| Formula | Symmetry | System | Method | Remark | Result |
|---|---|---|---|---|---|
| CH3CNCH3 on Al-terminated Ni2Al3(10-11) | - | - | r2SCAN+rVV10//rev-vdW-DF2 | the same calculation in rev-vdW-DF2 missed its lab check | E_f [CH4(g)/NH3(g)/H2(g) reference] 1.93 eV |
| LiF(100) | - | reaction Li* + THF(g) → Li(THF)* at a top Li atom (originally bonded to 5 F), 1.18 nm² cell | ωB97M-V//r2SCAN+rVV10 | not checked against measurements | reaction energy of the ligand uptake step -0.54 eV |
| amorphous indium-zinc oxide (1:5 In:Zn) | - | O atom (bonded to 1 In and 3 Zn; 3.17 Å from the defect) at interstitial H (charge +1; as a hydroxyl; nearest metals Zn at 2.3 Å, Zn at 2.4 Å, Zn at 2.8 Å, Zn at 2.8 Å and Zn at 2.8 Å) | HSE06 on r2SCAN geometries | such values missed their lab check; a learned potential made the glass | ¹⁷O quadrupolar coupling constant C_Q -1.53 MHz |
| ZrSiO4 | I41/amd | Ni on Si's site | r²SCAN | - | number of unpaired spins in charge state -1 3; number of unpaired spins in charge state -2 2; number of unpaired spins in charge state -3 1; Ni site-projected magnetic moment inside the PAW augmentation sphere, defect charge -1 1.95 μ_B; Ni site-projected magnetic moment inside the PAW augmentation sphere, defect charge -2 1.61 μ_B; Ni site-projected magnetic moment inside the PAW augmentation sphere, defect charge -3 0.96 μ_B |
| TiN(111) slab capped by a complete layer of NH in place of the next N plane | - | O atom (in H2O, which has no bond to the surface; bonded to 2 H; accepting an H bond from N, donating an H bond to O) of reacted H2O2 (split into O (on Ti) and H2O (with no bond to the surface)), areal coverage of 1.08 per square nanometer | PBEsol ΔSCF on r2SCAN+rVV10 geometries | its lab check passed, but had no case like this; an idealized termination; other products may be lower; a charge-transfer final state, so the main line may lie higher | O 1s binding energy (referenced to the Fermi level, calibrated to one measured line) 533.03 eV |
| N_O near the SiO2/Al0.25Ga0.75N heterointerface on the polar faces | - | 2.5 Å into the amorphous SiO2 from interface 2, the N face, (000-1), of Al0.25Ga0.75N against SiO2, at a site bonded to 2 Si, Fermi level at the VBM of Al0.25Ga0.75N, against N2 molecules and O2 molecules | r²SCAN | one site in one model; not checked against measurements | ΔH_f (q = +1) 4.35 eV; ΔH_f (q = 0) 4.95 eV; ΔH_f (q = -1) 6.77 eV |
| Si-O bond breaking by F⁻(aq) in SiO2 modeled as a SiF3-OSiH3 cluster | - | associative pathway, 2 additional explicit waters, etchant concentration 1 mol/L | ωB97M-V/C-PCM//B3LYP-D4 | this method missed its lab check | free energy of the product complex with respect to the isolated reactants at 25 °C -38.2 kJ/mol |
| Hf1 O4 Si1 | #141 | Sb_Hf, q = -2, S = 1/2, near-D2d symmetry | r2SCAN on HSE06 geometries | this charge is never the stable one | total net spin on hafnium atoms 0.09 electrons; total net spin on oxygen atoms 0.43 electrons; total net spin on antimony atoms 0.45 electrons; total net spin on silicon atoms 0.03 electrons |